Computed values

## W2V2S7Se (space group P3m1, no. 156), neutral antisite vanadium on the W sublattice (site 2 of 2), 36 atoms per supercell
r2SCAN results
DOS within ~0.4 eV of E_F: 0.215 states/eV per atom
DOS spin polarization near E_F: -23.53 %
net spin magnetisation per cell: 5.692 μ_B
largest atomic spin magnetic moment: 0.950 μ_B